| compound | symmetry | method | result |
|---|---|---|---|
| CrPS$_2$Se$_2$ | C2/m | HSE06 hybrid DFT | calculated layer band gap 1.70 eV |
| C8H7Co2O6P | Cc | HSE06 hybrid DFT | calculated layer band gap 3.91 eV |
| Re3Se4Cl | P-1 | r2SCAN+rVV10 | calculated layer band gap 1.45 eV; calculated layer least direct gap 1.60 eV; calculated layer band gap with spin-orbit coupling 1.40 eV |
| GeMnS$_4$ | C2/m | r2SCAN+rVV10 | calculated layer band gap 0.54 eV; calculated layer least direct gap 1.06 eV |
| P$_2$Pb$_2$Ra | R-3m | r2SCAN+rVV10 | calculated layer band gap 1.13 eV; calculated layer band gap with spin-orbit coupling 0.94 eV |
| AsO$_4$Ta | C2/m | HSE06 hybrid DFT | calculated layer band gap 5.01 eV |
| AlGeTe | R-3m | r2SCAN+rVV10 | calculated layer band gap 1.45 eV; calculated layer band gap with spin-orbit coupling 1.35 eV |
| ClINbS$_2$ | P-1 | HSE06 hybrid DFT | calculated layer band gap 2.48 eV |
| Sr$_4$Te$_3$ | R-3m | r2SCAN+rVV10 | calculated layer band gap 0.00 eV |
| In$_2$S$_3$ (indium sulphide) | P-3m1 | HSE06 hybrid DFT | calculated layer band gap 1.91 eV |
| I$_6$Na$_2$Se | R-3 | HSE06 hybrid DFT | calculated layer band gap 2.71 eV |
| LaZnAsSe | R-3m | HSE06 hybrid DFT | calculated layer band gap 1.02 eV |
| Mn$_2$O$_6$Pd | P-31m | HSE06 hybrid DFT | calculated layer band gap 3.57 eV |
| NbTe$_4$Ti | P2/m | r2SCAN+rVV10 | calculated layer band gap 0.00 eV |
| MgPSeS<sub>2</sub> | C2/m, No. 12 | HSE06 hybrid DFT | calculated layer band gap 3.57 eV |
| ClHLu | R-3m | r2SCAN+rVV10 | calculated layer band gap 0.00 eV |